First-principles data

[r2SCAN] ThScAu2InSn in I-4: formation energy = -0.75 eV/atom
[r2SCAN] LiHgPb2 in P4/mmm: formation energy = -0.15 eV/atom
[r2SCAN] Ba3ScRhBi4 in C2/m: formation energy = -0.93 eV/atom
[r2SCAN+rVV10] Sc2SnSe5 in P-6m2: formation energy = -1.24 eV/atom
[r2SCAN+rVV10] Ag2CuO(SeO3) in Pc: formation energy = -0.60 eV/atom
[r2SCAN] YMo2N5 in P4/mmm: formation energy = -0.63 eV/atom
[r2SCAN] Mn2As in P4/nmm: formation energy = -0.36 eV/atom
[r2SCAN] BaAuGaSe3 in Pccn: formation energy = -1.14 eV/atom
[r2SCAN+rVV10] NaLi3Sr2S4 in P3m1: formation energy = -1.83 eV/atom
[r2SCAN] NiSc2S4 in Imma: formation energy = -1.63 eV/atom
[r2SCAN] NbAuSn2 in P21/m: formation energy = -0.03 eV/atom
[r2SCAN] Ca3Ru in Cmmm: formation energy = 0.12 eV/atom
[r2SCAN] YGaTeO6 in P2_1: formation energy = -2.13 eV/atom
[r2SCAN] CuAlN in I-42d: formation energy = -0.17 eV/atom
[r2SCAN] BaGeO2 in R-3m: formation energy = -2.08 eV/atom
[r2SCAN+U] NaSr6Ni3O12 in R32: formation energy = -2.19 eV/atom